At the RPBE level, ordered Zr$_{1.5}$Ti$_{0.5}$O$_3$Se (Pm, no. 6) (remark: doubtful: it includes the strain energy of another functional's geometry) shows a formation energy of -2.52 eV per atom.

According to WC, Ti$_3$CN$_2$ (Immm, no. 71) (remark: doubtful: it includes the strain energy of another functional's geometry) has a formation energy of -1.80 eV per atom.